Calculated properties

borophosphosilicate glass with three B and two P to 14 Si (modelled as Si28B6P4O75), reaction Si-O + HBr → Si-Br + H-O of one molecule with one Si-O bond, at one 1.62 Å bond picked for a low transition state, with the attacked Si bonded to 4 O, and the leaving O to 1 B and 1 Si at an angle of 123° to the bond / r2SCAN on r2SCAN+rVV10 geometries (remark: the same calculation in r2SCAN+rVV10 missed its lab check on reaction energies; the glass is a bond-switching model; other bonds change too) / reaction energy relative to the gas-phase molecule and the pristine glass (negative = exothermic) 0.89 eV